DFT results

| Compound | Case | Functional | Remark | Result |
|---|---|---|---|---|
| N(CH3)2 elimination step Al(N(CH3)2)(EtCp)* ⟶ Al(EtCp)* + N(CH3)2* on a RuAl(110) slab with mixed Al/Ru termination | - | optB88-vdW//rev-vdW-DF2 | this method puts whole depositions too far uphill; an adsorbate's ring lies on the surface, and has nearly left its metal | reaction energy E_rxn, non-interacting separate adsorbates 0.36 eV |
| reaction Ti(N(CH3)2)3(Cp)* → Ti(CH3NCH2)(N(CH3)2)2(Cp)* + H* on Si-terminated C49-TiSi2(021) (axes a < c < b) | - | RPBE//rev-vdW-DF2 | the reactant is unbound in this method, so this means little | activation barrier relative to the adsorbed reactant 0.41 eV |
| H loss from N(CH3)2* to give CH3NCH2* and H* on the Al-terminated (001) facet of θ-CuAl2 already covered by 13.7 O adatoms per nm² | 1.46 nm² cell | rev-vdW-DF2 | this method missed its lab check on clean surfaces' barriers; the surface itself rearranges; the layer rearranges into a lower form than its reference; the layer has a lower arrangement that the search missed; the barrier may be too high, as the path starts above the reactants' lowest state; counts from the reactant's rearranged layer; the top may be too high, as its layer is in a higher form than the reactant's; may include a further rebuilding of the surface | activation barrier relative to the adsorbed reactant 2.05 eV |
| amorphous oxide with a metal composition of In:Ga:Zn = 10:1:1 | O atom (neighbours In at 2.16 Å (which has 5 O), In at 2.18 Å (5 O), Zn at 2.22 Å (5 O), In at 2.29 Å (6 O); 2.15 Å from the defect) at an O vacancy (charge +2; the missing O was bonded to 2 In and 1 Zn; nearest metals Zn at 1.7 Å, In at 2.5 Å, In at 2.6 Å, In at 3.4 Å and In at 3.5 Å), 1 eV broadening, energy scale calibrated to ZnO's measured peak | r²SCAN with half a core hole | such values missed their lab check; a learned potential made the glass | O K-edge onset energy (σ = 0.25 Mb) 530.95 eV; normalized first moment of the O K-edge XAS spectrum over 528–548 eV 537.97 eV; position of the 1st of 2 absorption peaks at the O K edge 533.7 eV; position of the 2nd of 2 oxygen K-edge absorption peaks 537.3 eV |